* Cu2Si2Ti (#71): r²SCAN density 5.95 g/cm³, cohesive energy 4.67 eV/atom, states at Fermi level 0.239 per eV per atom
* AcBaGaO4 (#107): r²SCAN formation energy -2.92 eV per atom
* B2MoP4 (#186): HSE06 with spin-orbit coupling calculated band gap 1.17 eV
* NiPdO4 (P2/c), (100) surface: r2SCAN+rVV10 semilocal electron affinity 6.98 eV, semilocal ionisation energy 8.16 eV
* PSScZn (#156): r²SCAN density 3.72 g/cm³, energy above competing phases 25 meV/atom, cohesive energy 4.27 eV/atom
* ThZr3Sb (Cmcm), (010) surface: r2SCAN+rVV10 surface energy 0.72 J/m²
* IInO6Zn (#150): HSE06+D3 formation energy -0.97 eV per atom
* CmRu2C2 (#70): r²SCAN density 11.51 g/cm³, energy above competing phases 63 meV/atom, cohesive energy 6.43 eV/atom, states at Fermi level 0.50 per eV per atom
* Au(100)|NiO|MgO at −0.4% strain: our DFT code (r2SCAN) work function 3.02 eV, ordering energy 117 meV, film's stress 4.02 N/m, work of separation 0.767 J/m²
* cubic GaN, doped with 10^16.4 cm⁻³ Mg, grown at 1400 °C with anion share 1: VASP (PBEsol with hybrid band edges) acceptor level 0.127 eV
* Cl3CsLi2 (#139): r2SCAN+rVV10 density 2.98 g/cm³, energy above competing phases 4 meV/atom, cohesive energy 3.52 eV/atom
* Ni4GaGe3 (R3): r²SCAN density 8.65 g/cm³, energy above competing phases 118 meV/atom, cohesive energy 4.32 eV/atom, states at Fermi level 0.46 per eV per atom
* Cs2O4PdPt2 (#12): r2SCAN+rVV10 calculated band gap 0.86 eV
* BGeMo (#63): r2SCAN+rVV10 volume 11.8 Å³ per atom
* AcKO2 (#166): r²SCAN net magnetic moment 0.00 μB per atom
* NdPt2Si2 (#129): r²SCAN formation energy -1.19 eV per atom
* Si: silicon with 1 Cu, 1 Si and 2 H added, in charge state +1, structure 11edbf: our DFT code (PBEsol) energy from the start -0.02 eV
* BiF6KPb (#174): r2SCANh net magnetic moment 0.00 μB per atom
* YbRhIn2 (Cmcm): r²SCAN volume 21.7 Å³ per atom
* La2MoO12Te3(100) surface (#62): r2SCAN+rVV10 semilocal ionisation energy 7.07 eV, semilocal electron affinity 3.66 eV
* BaO6PoSn (#149): r2SCAN+rVV10 density 6.26 g/cm³, energy above competing phases 46 meV/atom, cohesive energy 4.57 eV/atom
* HfO2: polar orthorhombic HfO2 with 1 La, 1 O and 1 Ta added, and 2 Hf removed, in charge state −2, structure be27ce: r²SCAN energy from the start -0.34 eV
* CeInRh2(110) surface (#225): PBE work function 3.34 eV
* AgY(110) surface (#221): r²SCAN surface energy 1.08 J/m²